Simulation summary

At the DFT (PBEsol) level, YAgPb2S4 (P2/m) (remark: doubtful) shows a hole mass (harmonic mean over directions) of 0.377 m_e.

At the DFT (PBEsol) level, monoclinic SbP5 (P2_1/m) shows a bulk modulus of 50 GPa.

According to DFT (r2SCAN), rhombohedral Sc2Au4ZnGa (R-3m) has a lattice constant a of 4.630 Å, a lattice constant c of 22.68 Å, a density of 11.98 g/cm³, a mean distance to the nearest neighbour of 2.806 Å and a shortest distance between two atoms of 2.783 Å.

According to DFT (r2SCAN), LaRu2Ga2 (I4/mmm) has a density of states within about 0.4 eV of the Fermi level of 0.734 states/eV per atom.